| Formula | System | Method | Remark | Normal kinetic energy of the Cu atom at 12.98 fs [eV] | Normal kinetic energy of the Cu atom at 25.57 fs [eV] | Normal kinetic energy of the Cu atom at 38.93 fs [eV] | Normal kinetic energy of the Cu atom at 55.57 fs [eV] | Normal kinetic energy of the Cu atom at 73.52 fs [eV] | Normal kinetic energy of the Cu atom at 92.99 fs [eV] |
|---|---|---|---|---|---|---|---|---|---|
| bare Cu(100) | recoil ejection of Cu from the surface, kick 25° from the outward normal at a random open azimuth to the Cu atom, which has 8 Cu-Cu bonds to the surface and is outermost, 1.01 nm² cell at 0 K, one trajectory after a recoil of 6.872 eV | r²SCAN molecular dynamics | may be off, as the trajectory didn't conserve energy well | 5.24 | 4.63 | 3.99 | 3.18 | 2.39 | 1.70 |